PBEsol run on cubic RuCu (Pm3̄m), lattice fixed to that of RuAl finished: density of states within about 0.2 eV of the Fermi level = 1.301 states/eV per atom, mean Fermi velocity = 3.677 10⁵ m/s, shear modulus (Hill average) = 55.03 GPa, Young's modulus (Hill average) = 150.0 GPa, elastic constant C11 = 191.2 GPa, elastic constant C12 = 178.2 GPa
PBE run on rhombohedral Li₂CdZnP₂ (R3m), (0001) plane strained biaxially by +1% finished: theoretical smallest direct gap = 1.008 eV
PBEsol run on cubic BeO (beryllium oxide) (F4̄3m), (111) plane strained biaxially by -1.6% finished: theoretical band gap = 6.65 eV [measured: unstrained BeO (P63mc): band gap 10.6 eV]
PBEsol run on trigonal HgMg₂SeTe₂ (P3m1), +2.4% (0001) biaxial strain, out-of-plane dimension fixed finished: mean distance to the nearest neighbour = 2.729 Å, shortest distance from Hg to its first shell of neighbours = 2.824 Å, longest distance from Hg to its first shell of neighbours = 2.844 Å
PBEsol run on orthorhombic Sc₂InGaN₄ (Pmm2) finished: lowest optical phonon at the zone centre (negative if imaginary) = -37.77 cm⁻¹, mean electronic relative permittivity = 9.299, long-wavelength refractive index (mean over directions) = 3.049
PBEsol run on orthorhombic TiNbO₄ (Cmmm) finished: lattice constant a = 6.621 Å, lattice constant b = 6.759 Å, lattice constant c = 2.952 Å, density = 5.149 g/cm³, mean distance to the nearest neighbour = 1.980 Å
PBEsol run on orthorhombic VCoSi (Pnma), (001) plane strained biaxially by -3% finished: energy relative to the unstrained cell = 27.90 meV/atom, mean in-plane stress, positive in tension = -13.24 GPa
PBEsol run on beta-tin nitride, (0001) plane strained biaxially by +2% finished: strain normal to the (0001) plane = -1.000 %
PBE run on orthorhombic ScPb₂TaO₆ (Pmm2), -2% strain applied along the [001] axis finished: energy relative to the unstrained cell = 1.295 meV/atom, uniaxial stress, positive in tension = -1.374 GPa
EDIP (force field) run on 2H-silicon carbide (P6₃mc), -0.5% strain applied along the [112̄0] axis finished: energy relative to the unstrained cell = 0.324 meV/atom, uniaxial stress, positive in tension = -1.978 GPa
SCAN run on MgPbAs2 (P3m1) finished: volume = 28.9 Å³ per atom
r2SCAN run on Pt2Ge (Pnma) finished: density of states within about 0.4 eV of the Fermi level = 0.223 states/eV per atom
PBE run on FeAsP (P41212) finished: net magnetic moment = 0.46 μB per atom
HSE06 run on orthorhombic FeNbO₄ (iron(III) niobate) (F222) finished: net magnetic moment = 0.00 μB per atom
PBEsol run on wurtzite copper(I) chloride finished: lattice constant a = 3.732 Å, lattice constant c = 6.208 Å, density = 4.390 g/cm³, mean distance to the nearest neighbour = 2.283 Å [measured: a = 3.91, c = 6.42 Å (high-temperature form, above 412 C); CuCl (nantokite, F-43m): density 4.136 g/cm³ (298 K)]
r2SCAN run on hexagonal MoN (molybdenum mononitride) (P6₃/mmc), (0001) plane strained biaxially by -2.4% finished: density of states within about 0.2 eV of the Fermi level = 0.329 states/eV per atom, energy relative to the unstrained cell = 27.79 meV/atom, mean in-plane stress, positive in tension = -19.49 GPa